DFT results

We ran PBEsol on ordered Hf0.5Ti1.5CSe (P3m1) and found that its ΔH_f is -1.2 eV per atom. When TiSeTe (P21/m) is calculated with MS0 (remark: doubtful: it includes the strain energy of another functional's geometry), the ΔH_f is -1.0 eV per atom. We ran PBEsol on ZrMoSi (I4/mmm) and found that its ΔH_f is -0.7 eV per atom. We ran LDA on ordered In0.5Al0.5Sb (Cm) (remark: doubtful: it includes the strain energy of another functional's geometry) and found that its ΔH_f is 0.0 eV per atom. We ran LDA on KAu2P (I-42d) (remark: doubtful: it includes the strain energy of another functional's geometry) and found that its ΔH_f is -0.3 eV per atom. We ran RPA@r2SCAN on SnSe (P-6m2) (remark: doubtful: it includes the strain energy of another functional's geometry) and found that its ΔH_f is -0.3 eV per atom. Experiment gives SnSe (SOL-B) a formation enthalpy of -22.6 kcal/mol (298 K). When BaPb2Nb2O8 (R3m) is calculated with RPA@r2SCAN, the ΔH_f is -2.4 eV per atom. When NbRu5Al4 (P4/mmm) is calculated with PBEsol, the ΔH_f is -0.6 eV per atom. When NiPd7Al8 (Cm) is calculated with HSE06 (remark: doubtful: it includes the strain energy of another functional's geometry), the ΔH_f is -0.8 eV per atom. We ran PET-OMat-S (machine-learned potential) on Rh3Tl4 (R-3m) and found that its ΔH_f is 0.1 eV per atom. We ran HSE06 on Al2B2P3As (P3m1) and found that its ΔH_f is -0.2 eV per atom. When RuAl3 (P63/mmc) is calculated with PBEsol, the ΔH_f is -0.5 eV per atom.